Computed values

| compound | symmetry | method | net moment [μB per atom] |
|---|---|---|---|
| WPt$_2$Co | Cmcm | AM05 | 0.1 |